First-principles data

r2SCAN+rVV10 run on Rb₂Te (P6₃/mmc) finished: electrons per atom (filled shells, Rb 4p) = 6.0, band centre from the valence band top (filled shells, Rb 4p) = -11.57 eV, electrons per atom (filled shells, Te 5s) = 1.8, band centre from the valence band top (filled shells, Te 5s) = -9.13 eV, electrons per atom (filled shells, Te 5p) = 5.3, band centre from the valence band top (filled shells, Te 5p) = -0.79 eV